* aqueous cleavage of the Ga-O bond of [Ga(H2O)5-OH2]³⁺ by water, model with 3 extra explicit waters, water-for-water substitution in pure water: ωB97M-V/SMD//B3LYP-D4 (remark: this method missed its lab check; continuum solvation is poor at so high a charge) electronic energy change on forming the reactant complex from the isolated reactants -97.0 kJ mol⁻¹, electronic energy of the Ga–O bond-breaking TS with respect to the isolated reactants -41.0 kJ mol⁻¹, electronic energy of the post-reaction complex with respect to the separated reactants -97.9 kJ mol⁻¹
* the aqueous cleavage of the Ga-P bond of GaCl2(H2O)-PH2 (a cluster model of GaP) by H3PO4, 3 further explicit waters, etchant at 1 mol/L, a path on which the metal first binds the new group: ωB97M-V/SMD//B3LYP-D4 (remark: this method missed its lab check; includes the metal's uptake of water; the metal may hold too few waters) electronic energy change on forming the reactant complex from the isolated reactants -55.6 kJ mol⁻¹, TS1 electronic energy relative to the free reactants (Ga-O bond forms) -31.8 kJ mol⁻¹, electronic energy of INT1 (scissile bond intact, new group other than water bound to the metal) relative to the isolated reactants -74.4 kJ mol⁻¹, electronic energy of TS2 (2 H transfers) relative to the separated reactants -18.6 kJ mol⁻¹, IM2 electronic energy vs. isolated reactants (non-water ligand added to metal, target bond unbroken) -63.5 kJ mol⁻¹, electronic energy of the third saddle point (Ga-P breaking) relative to the separated-reactant limit -59.1 kJ mol⁻¹
* rupture of the Si–F bond in Si(OH)<sub>3</sub>-F by hydrolysis in aqueous medium with NH<sub>3</sub> as promoter, 3 added explicit waters, c(etchant) = 1 mol/L, along the associative path: ωB97M-V/SMD//B3LYP-D4 (remark: this method missed its lab check) electronic energy change on forming the reactant complex from the isolated reactants -62.6 kJ mol⁻¹, TS1 electronic energy relative to the free reactants (Si-O bond forms) -34.0 kJ mol⁻¹, electronic energy of intermediate 1 (adduct) referenced to the infinitely separated reactants -45.5 kJ mol⁻¹, TS2 electronic energy (H transfer, vs. free reactants) -41.9 kJ mol⁻¹, electronic energy of the second intermediate (adduct) relative to the isolated reactants -69.1 kJ mol⁻¹, electronic energy of the third saddle point (Si-F breaking) relative to the separated-reactant limit -45.1 kJ mol⁻¹
* H<sub>2</sub>PO<sub>4</sub>⁻-induced splitting of Zr(OH)<sub>3</sub>-OZr(OH)<sub>3</sub> (ZrO<sub>2</sub> model cluster) at its Zr–O bond under aqueous conditions, 3 additional explicit H₂O, etchant at 1 mol L⁻¹, path starting with binding of the new group at the metal center: ωB97M-V/SMD//B3LYP-D4 (remark: this method missed its lab check; includes the metal's uptake of water; the metal may hold too few waters; forms with a further bridge, which can be much lower, were left out) electronic energy change on forming the reactant complex from the isolated reactants -139.2 kJ mol⁻¹, TS1 electronic energy relative to the free reactants (Zr-O bond forms) -122.7 kJ mol⁻¹, electronic energy of INT1 (scissile bond intact, new group other than water bound to the metal) relative to the isolated reactants -182.8 kJ mol⁻¹, TS2 electronic energy (H transfer, vs. free reactants) -146.1 kJ mol⁻¹, IM2 electronic energy vs. isolated reactants (non-water ligand added to metal, target bond unbroken) -173.5 kJ mol⁻¹, third-transition-state electronic energy ΔE measured from the isolated reactants (Zr–O bond making) -171.7 kJ mol⁻¹
* the aqueous cleavage of the Si-N bond of Si(NHSiH3)(NH2)2-NH2 (a cluster model of silicon nitride) by HF, 3 further explicit waters, etchant at 1 mol/L, associative path: ωB97M-V/SMD//B3LYP-D4 (remark: this method missed its lab check) electronic energy change on forming the reactant complex from the isolated reactants -57.0 kJ mol⁻¹, TS1 electronic energy relative to the free reactants (Si-F bond forms) -58.8 kJ mol⁻¹, ΔE<sub>elec</sub> of the intermediate (adduct) vs. separated reactants -120.3 kJ mol⁻¹, electronic energy of the second saddle point (Si-N breaking) relative to the separated-reactant asymptote -85.7 kJ mol⁻¹, electronic energy of the post-reaction complex with respect to the separated reactants -167.1 kJ mol⁻¹
* Si–O bond cleavage in SiH<sub>3</sub>–OSiH<sub>3</sub> (hydrogen silsesquioxane cluster model) by F⁻ in aqueous solution, 3 added explicit waters, c(etchant) = 1 mol/L, along the associative path: ωB97M-V/SMD//B3LYP-D4 (remark: this method missed its lab check) electronic energy change on forming the reactant complex from the isolated reactants -19.2 kJ mol⁻¹, ΔE<sub>elec</sub> of the intermediate (adduct) vs. separated reactants -44.3 kJ mol⁻¹, electronic energy of the post-reaction complex with respect to the separated reactants -28.3 kJ mol⁻¹
* SiH<sub>3</sub>-SiH<sub>3</sub>/HF<sub>2</sub>⁻ etch reaction (silicon cluster model, Si-Si bond breaking, aqueous), 3 added explicit waters, c(etchant) = 1 mol/L, along the associative path: ωB97M-V/SMD//B3LYP-D4 (remark: this method missed its lab check) electronic energy change on forming the reactant complex from the isolated reactants -15.6 kJ mol⁻¹, E<sub>el</sub>(TS1) − E<sub>el</sub>(separated reactants) for Si–F bond formation with 2 H transfers 15.6 kJ mol⁻¹, electronic energy of intermediate 1 (adduct) referenced to the infinitely separated reactants 5.8 kJ mol⁻¹, electronic energy of the bond-cleaved second intermediate (new substituent at the center) measured from the reactants at infinite separation 42.3 kJ mol⁻¹, electronic energy of the third transition state relative to the separated reactants (Si-F forms and H transfer) 43.2 kJ/mol, electronic energy of the third intermediate relative to the separated reactants (with the bond broken and a new group on the center) 31.6 kJ/mol
* Si–N bond-breaking reaction between H<sub>2</sub>SO<sub>4</sub> and SiF<sub>3</sub>-N(SiH<sub>3</sub>)<sub>2</sub> (silicon nitride in the cluster approximation) under aqueous conditions, 1 M pre-complexed etchant, +3 explicit H2O, associative route: ωB97M-V/SMD//B3LYP-D4 (remark: this method missed its lab check) electronic energy change on forming the reactant complex from the isolated reactants -26.6 kJ mol⁻¹, electronic energy of intermediate 1 (adduct) referenced to the infinitely separated reactants -39.1 kJ mol⁻¹, TS2 electronic energy (H transfer, vs. free reactants) -6.0 kJ mol⁻¹, electronic energy of the second intermediate (adduct) relative to the isolated reactants -26.2 kJ mol⁻¹, electronic energy of TS3 (H transfer) relative to the separated reactants -24.4 kJ mol⁻¹, electronic energy of adduct INT3 minus the sum of the electronic energies of the isolated reactants -52.7 kJ mol⁻¹
* aqueous cleavage of the Si-Si bond of Si(SiH3)(PH2)(OH)-SiH3 (a cluster model of silicon with phosphorus) by OH⁻, 3 added explicit waters, c(etchant) = 1 mol/L, along the associative path: ωB97M-V/SMD//B3LYP-D4 (remark: this method missed its lab check) electronic energy change on forming the reactant complex from the isolated reactants -81.2 kJ mol⁻¹, TS1 electronic energy relative to the free reactants (Si-O bond forms) -37.8 kJ mol⁻¹, electronic energy of intermediate 1 (adduct) referenced to the infinitely separated reactants -73.3 kJ mol⁻¹, second-transition-state electronic energy ΔE measured from the isolated reactants (Si–Si bond scission) -55.6 kJ mol⁻¹, electronic energy of the bond-cleaved second intermediate (new substituent at the center) measured from the reactants at infinite separation -74.2 kJ mol⁻¹, electronic energy of TS3 (H transfer) relative to the separated reactants -60.1 kJ mol⁻¹
* aqueous-phase oxidation of Si(OH)<sub>3</sub>-GeH<sub>3</sub> (a cluster representing SiGe) at the Si-Ge bond by the HO<sub>2</sub>⁻ ion, 3 more waters included explicitly, 1 mol dm⁻³ etchant, oxidation proceeds stepwise: ωB97M-V/SMD//B3LYP-D4 (remark: this method missed its lab check) electronic energy change on forming the reactant complex from the isolated reactants -79.5 kJ mol⁻¹, TS1 electronic energy relative to the free reactants (Si-O bond forms) -54.3 kJ mol⁻¹, ΔE<sub>elec</sub> of the intermediate (adduct) vs. separated reactants -74.5 kJ mol⁻¹, electronic energy of the second transition state relative to the separated reactants (Ge-O forms, Si-Ge breaks, O-O breaks and H transfer) -47.6 kJ/mol, electronic energy of the post-reaction complex with respect to the separated reactants -547.8 kJ mol⁻¹
* aqueous-phase H<sub>2</sub>O<sub>2</sub> oxidation of the Ge-H bond in the Ge(GeH<sub>3</sub>)<sub>2</sub>(OH)-H cluster model of Ge, concerted oxidation with 3 additional explicit waters, etchant concentration 1 mol L⁻¹: ωB97M-V/SMD//B3LYP-D4 (remark: this method missed its lab check) electronic energy change on forming the reactant complex from the isolated reactants -37.1 kJ mol⁻¹, electronic energy of the post-reaction complex with respect to the separated reactants -427.5 kJ mol⁻¹
* aqueous Si–O cleavage of Si(OH)<sub>2</sub>F-OH by the HF/H<sub>3</sub>O⁺ pair, 1 M pre-complexed etchant, +3 explicit H2O, associative route: ωB97M-V/SMD//B3LYP-D4 (remark: this method missed its lab check) electronic energy change on forming the reactant complex from the isolated reactants -42.8 kJ mol⁻¹, E<sub>el</sub>(TS1) − E<sub>el</sub>(separated reactants) for Si–F bond formation with H transfer -25.8 kJ mol⁻¹, electronic energy of intermediate 1 (adduct) referenced to the infinitely separated reactants -61.5 kJ mol⁻¹, TS2 electronic energy (H transfer, vs. free reactants) -44.3 kJ mol⁻¹, electronic energy of the second intermediate (adduct) relative to the isolated reactants -69.1 kJ mol⁻¹, electronic energy of the third saddle point (Si-O breaking) relative to the separated-reactant limit -48.0 kJ mol⁻¹
* aqueous cleavage of the Sn-O bond of Sn(CH3)(OH)2-OSn(OH)2CH3 (a cluster model of a tin-oxo resist) by OH⁻, hydrolysis in 1 M etchant with 3 extra explicit solvent waters: ωB97M-V/SMD//B3LYP-D4 (remark: this method missed its lab check; includes the metal's uptake of water; the metal may hold too few waters; forms with a further bridge, which can be much lower, were left out) electronic energy change on forming the reactant complex from the isolated reactants -147.2 kJ mol⁻¹, electronic energy of the post-reaction complex with respect to the separated reactants -117.8 kJ mol⁻¹
* cleavage of the Si–Si bond in the Si cluster model Si(SiH<sub>3</sub>)(OH)F-SiH<sub>3</sub> by aqueous F⁻, 3 added explicit waters, c(etchant) = 1 mol/L, along the associative path: ωB97M-V/SMD//B3LYP-D4 (remark: this method missed its lab check) electronic energy change on forming the reactant complex from the isolated reactants -50.0 kJ mol⁻¹, TS1 electronic energy relative to the free reactants (Si-F bond forms) -57.8 kJ mol⁻¹, electronic energy of intermediate 1 (adduct) referenced to the infinitely separated reactants -73.6 kJ mol⁻¹, second-transition-state electronic energy ΔE measured from the isolated reactants (Si–Si bond scission) -27.4 kJ mol⁻¹, electronic energy of the bond-cleaved second intermediate (new substituent at the center) measured from the reactants at infinite separation -34.0 kJ mol⁻¹, electronic energy of the third transition state (2 hydrogen transfers) with respect to the isolated reactants -8.9 kJ mol⁻¹
* the aqueous cleavage of the Si-O bond of Si(OH)3-OSn(OH)3 (a cluster model of a silicate of Sn) by OH⁻, 3 further explicit waters, etchant at 1 mol/L, associative path: ωB97M-V/SMD//B3LYP-D4 (remark: this method missed its lab check; includes the metal's uptake of water; the metal may hold too few waters; forms with a further bridge, which can be much lower, were left out) electronic energy change on forming the reactant complex from the isolated reactants -180.4 kJ mol⁻¹, E<sub>el</sub>(TS1) − E<sub>el</sub>(separated reactants) for Si–O bond formation with 2 H transfers -65.6 kJ mol⁻¹, ΔE<sub>elec</sub> of the intermediate (adduct) vs. separated reactants -134.5 kJ mol⁻¹, electronic energy of the second saddle point (Si-O breaking) relative to the separated-reactant asymptote -123.9 kJ mol⁻¹, electronic energy of the post-reaction complex with respect to the separated reactants -168.2 kJ mol⁻¹
* Ge(SiH<sub>3</sub>)F<sub>2</sub>-H + HO<sub>2</sub>⁻ reaction (Ge-H oxidation in water, cluster model of SiGe), 3 more waters included explicitly, 1 mol dm⁻³ etchant, oxidation proceeds stepwise: ωB97M-V/SMD//B3LYP-D4 (remark: this method missed its lab check) electronic energy change on forming the reactant complex from the isolated reactants -41.3 kJ mol⁻¹, ΔE<sub>elec</sub> of the intermediate (adduct) vs. separated reactants -95.8 kJ mol⁻¹, electronic energy of the post-reaction complex with respect to the separated reactants -504.7 kJ mol⁻¹